DFT results

rev-vdW-DF2 run on reaction MoH2Cp2* → MoHCp2* + H* on Si-terminated tetragonal MoSi2(112) precovered with 4.8 CH3 per nm², 1.65 nm² cell (remark: the surface itself rearranges; the layer rearranges into a higher form than its reference, and a lower one may exist) finished: molybdenum-hydrogen distance in the activated complex (bond being broken) = 2.13 angstrom, magnitude of the TS imaginary frequency with the slab atoms held fixed = 910 cm^-1, Bader charge on the adsorbate in the transition state (net) = -0.06 e, ZPE difference between transition state and initial state = -0.08 eV